First-principles data

With r²SCAN+D3(BJ)-ATM, we obtain for a Ga(Al) center (site 4 of 4) in TiAg2Al9 [P4/mmm, no. 123] (with 11.1% gallium) an electronic density of states near the Fermi level (within about 0.4 eV) of 0.390 states/eV per atom.
With r²SCAN+SOC, we obtain for In substituting for Sn in Ti4C2GeSn [P-6m2] (1 in 4) an electronic density of states near the Fermi level (within about 0.4 eV) of 0.406 states/eV per atom.
Calculations on a Hf(Ti) center in ordered Zr0.5Ti0.5TaN2 [Pmm2, no. 25] (substituted fraction x = 1/4) with optB88-vdW yield an electronic density of states near the Fermi level (within about 0.4 eV) of 0.362 states/eV per atom.
With LDA, we obtain for a neutral Zr vacancy in ZrNi2Zn3 [P6/mmm] (36-atom cell) an electronic density of states near the Fermi level (within about 0.4 eV) of 0.639 states/eV per atom.